DFT results

Compound  Case  Method  Remark  ⁷⁵As isotropic hyperfine coupling constant a_iso [MHz]  Axial component T of the As-75 hyperfine tensor (A∥ = a_iso + 2T) [MHz]
hexagonal GaN  complex formed by fluorine at the nitrogen position and arsenic at the nitrogen position, charge +1, spin 1/2, about C1 symmetry, nucleus: As with 4 Ga at 2.27 to 2.31 Å, part of the defect, 2.28 Å from the atom with the most spin  DFT-HSE06  this charge is never the stable one; the isotropic part lacks core polarization; in a test radical the isotropic part was over 25% off the all-electron value  30.1  10.2